First-principles data

| Compound | Symmetry | Theory | Volume [Å³/atom] |
|---|---|---|---|
| tetragonal Ca$_4$ScGa$_5$ | P4/mmm | r2SCAN meta-GGA | 23.0 |